Computed values

With DFT (PBE), we obtain for LuNi4Sn (space group F-43m) (+1.5% biaxial strain in the (001) plane, other dimensions held) a mean distance to the nearest neighbour of 2.631 Å, a shortest distance from Ni to its first shell of neighbours of 2.490 Å and a longest distance from Ni to its first shell of neighbours of 2.516 Å. With DFT (PBEsol), we obtain for tetragonal BaTiO3 (space group P4mm) (-1.5% biaxial strain in the (100) plane) a theoretical smallest direct gap of 2.133 eV. Experiment gives unstrained BaTiO3 (tetragonal, P4mm) a smallest direct gap of 3.05 eV (single crystal, 298 K, from k^2 extrapolation, optical absorption edge).